Calculated properties

crystal	symmetry	system	theory	avg. NN distance r_NN [Å]	separation of the film's two opposite outermost atomic planes [Å]	shortest interatomic distance [Å]
VInC2 (11-20)	R3m, rhombohedral	10.2 Å film	PBEsol	1.922	8.893	1.787